Calculated properties

r²SCAN predicts that the TiN(111) (B1, Ti-terminated)/Al(111) (A1) heterojunction (listed bottom to top, strain ≤ 3%, close-packed rows parallel) (remark: an idealized interface) has a net Bader charge per unit area on the bottom TiN layer of 5.4 e/nm² and a net Bader charge per unit area of the upper Al of -5.4 e/nm².

r²SCAN predicts that the TiN(111) (B1, N-terminated)/Cu(111) (A1) heterojunction (written bottom/top, 9:13 surface unit cells matched, mismatch strain up to 0.8%, each crystal twisted by 14° from the previous one (close-packed rows)) (remark: an idealized interface) has a net Bader charge per unit area on the bottom TiN layer of -4.5 e/nm² and a net Bader charge per unit area of the upper Cu of 4.5 e/nm².